Within LDA on r²SCAN+rVV10 geometries, an orthorhombic (Pca2_1) Hf$_{0.5}$Zr$_{0.5}$O$_{2}$(001) ferroelectric capacitor with O-terminated RuO$_{2}$(100) electrodes at zero bias (8 cation planes thick, ordered alloy, rutile RuO2 strained to fit the film, abrupt single-domain model, polarization counted from cubic fluorite, with 1 O removed for each outermost cation at its top interface) (remark: not checked against measurements; an electrode reconstructed; an energy is sensitive to spin) is found to have an energy difference between the polarities (polarized up minus down) of 0.29 J/m².